First-principles data

Q: What does r²SCAN give for the (110) surface of Mn3Co5Ni2 in P4/mmm (3.4 Å film) (remark: not the ground state)?
A: The WF is 4.4 eV.

Task: estimate the r²SCAN result for a (001)-oriented surface of FeSeS in P213 (film thickness 5.5 Å).
Answer: electron affinity (EA) 4.3 eV